CaY2Th4Se12 (P-31m) was studied in r2SCAN+rVV10, where its ρ_calc equals 5.71 g/cm^3, its formation energy ΔE_cp relative to the most competing phases equals 111 meV per atom and its E_coh equals 5.62 eV/atom.

Within r2SCAN+rVV10, Lu1 Na1 P2 S6 (R3) (treated as non-magnetic) is found to have a ρ_calc of 3.30 g/cm^3 and an E_coh of 4.15 eV/atom.

N5 Sc4 Zr1 (Immm) was studied in r2SCAN+rVV10, where its ρ_calc equals 4.96 g/cm^3, its formation energy ΔE_cp relative to the most competing phases equals 4 meV per atom, its E_coh equals 6.93 eV/atom and its density of states at the Fermi level equals 0.14 per eV per atom.

Ge1 In1 Li1 Se4 (I4̄) was studied in r2SCAN+rVV10, where its ρ_calc equals 4.52 g/cm^3, its formation energy ΔE_cp relative to the most competing phases equals 8 meV per atom and its E_coh equals 3.44 eV/atom.